{"compound": "complexation reaction [Ge(OH)4] + C6H8O7 → [Ge(C6H6O7)(OH)2(H2O)2] in water", "system": "ligand, in any protonation state: citrate", "method": "r²SCAN-D4/SMD//B3LYP-D4 with 12 explicit outer waters", "remark": "not checked against measurements, and ωB97M-V/SMD's mean absolute error on binding constants is 1.8 log units", "base-10 logarithm of the equilibrium constant at 25 °C": 3.0}